Calculations on GaAlAsSb in R3m with GGA-PBE yield a lowest zone-center optical phonon frequency (negative if imaginary) of 49.92 cm-1. With PET-MAD-S 1.6+D3(BJ) (machine-learned potential), we obtain for Bi2Sb2SeTe5 in Cm a lowest zone-center optical phonon frequency (negative if imaginary) of 36.55 cm-1. With PET-MAD-S 1.6+D3(BJ) (machine-learned potential), we obtain for the indium gallium sulfide InGaS2 in R3m a lowest zone-center optical phonon frequency (negative if imaginary) of 56.95 cm-1. Calculations on Pt3CoSi4 in Pm with PET-OMat-S (machine-learned potential) yield a lowest zone-center optical phonon frequency (negative if imaginary) of 51.24 cm-1. Calculations on ferroelectric orthorhombic zirconia with rigid-ion Morse (force field) yield a lowest zone-center optical phonon frequency (negative if imaginary) of 183.8 cm-1. Calculations on GeSi5 in Pmma (at 1.5 GPa) with GGA-PBE yield a lowest zone-center optical phonon frequency (negative if imaginary) of 81.68 cm-1. Calculations on L12 MnPt3 (at 1.5 GPa) with r²SCAN yield a lowest zone-center optical phonon frequency (negative if imaginary) of 120.8 cm-1. With PET-OMat-S+D3(BJ) (machine-learned potential), we obtain for an isolated sheet of SSe3SiSn (on the lattice of SnGeSSe3) a lowest zone-center optical phonon frequency (negative if imaginary) of 84.07 cm-1. Calculations on cubic SrTiO3 in Pm-3m (+4.5% biaxial strain in the (001) plane) with DFT-LDA yield a lowest zone-center optical phonon frequency (negative if imaginary) of -261.0 cm-1. Calculations on Rb2SnO2 in P212121 (-1.5% biaxial strain in the (001) plane, other dimensions held) with PET-OMat-S+D3(BJ) (machine-learned potential) yield a lowest zone-center optical phonon frequency (negative if imaginary) of 35.92 cm-1. Calculations on intermetallic FeIrPdNi in Pmmm with MACE-MPA-0 (machine-learned potential) yield a lowest zone-center optical phonon frequency (negative if imaginary) of 116.7 cm-1. With GGA-PBE, we obtain for intermetallic FeCo2Pt in Fm-3m a lowest zone-center optical phonon frequency (negative if imaginary) of 164.2 cm-1. With r²SCAN, we obtain for an isolated sheet of TiSe2 (titanium diselenide) a lowest zone-center optical phonon frequency (negative if imaginary) of 128.8 cm-1. Calculations on Al3AsNP in P3m1 with PET-OMat-S (machine-learned potential) yield a lowest zone-center optical phonon frequency (negative if imaginary) of 76.83 cm-1. With DFT-LDA, we obtain for an isolated sheet of TaSe2 (tantalum diselenide) a lowest zone-center optical phonon frequency (negative if imaginary) of 136.2 cm-1. With GGA-PBE, we obtain for Al5As3P2 in R3m (-1% biaxial strain in the (0001) plane) a lowest zone-center optical phonon frequency (negative if imaginary) of 54.33 cm-1, a relative permittivity εr (electronic contribution, averaged over directions) of 8.884, a directionally averaged long-wavelength refractive index of 2.981 and a birefringence Δn (ne − no) of 0.017. With GGA-PBEsol, we obtain for ZrTiO4 (zirconium titanate) in F-43m a lowest zone-center optical phonon frequency (negative if imaginary) of 35.66 cm-1, a relative permittivity εr (electronic contribution, averaged over directions) of 2.809, a directionally averaged long-wavelength refractive index of 1.676 and a birefringence Δn (ne − no) of 0.000. In experiments on ZrTiO4 (Pbcn), the refractive index is 2.2 (film, at 500 nm). With GGA-PBE, we obtain for BiCl2CuS in Cmcm (-1% uniaxial strain along [010]) a lowest zone-center optical phonon frequency (negative if imaginary) of -32.27 cm-1. Calculations on the barium strontium lead oxide Ba2SrPbO in P4/mmm (+2.4% biaxial strain in the (001) plane) with GGA-PBE yield a lowest zone-center optical phonon frequency (negative if imaginary) of 34.12 cm-1. Calculations on FeSi-type osmium monosilicide (+2% biaxial strain in the (111) plane) with GGA-PBEsol yield a lowest zone-center optical phonon frequency (negative if imaginary) of 121.3 cm-1. Calculations on the ruthenium cobalt silicide Ru2Co3Si10 in I4/mmm with PET-OMat-S (machine-learned potential) yield a lowest zone-center optical phonon frequency (negative if imaginary) of 82.85 cm-1. With GGA-PBEsol, we obtain for the lithium magnesium aluminum fluoride LiMgAlF6 in P312 a lowest zone-center optical phonon frequency (negative if imaginary) of 187.2 cm-1, a relative permittivity εr (electronic contribution, averaged over directions) of 2.051, a directionally averaged long-wavelength refractive index of 1.432 and a birefringence Δn (ne − no) of -0.011. With GGA-PBE, we obtain for As3Ga4P in P-43m (on the lattice of In4As3P) (remark: doubtful) a lowest zone-center optical phonon frequency (negative if imaginary) of 81.70 cm-1. With GGA-PBE, we obtain for the strontium cadmium phosphide SrCd2P2 in P-3m1 a lowest zone-center optical phonon frequency (negative if imaginary) of 71.55 cm-1.